[optB88-vdW] GePdY2(010) surface in #11, 12.8 Å thick layer: density of states within about 0.2 eV of the Fermi energy = 0.457 states/eV per atom
[r2SCAN+D3(BJ)] Al3CuTi2(10-10) surface in #194, 13.3 Å thick layer: density of states within about 0.2 eV of the Fermi energy = 0.548 states/eV per atom, electron spin polarization in an energy window around EF = -26.22 %, largest local magnetic moment (spin contribution) = 0.866 μB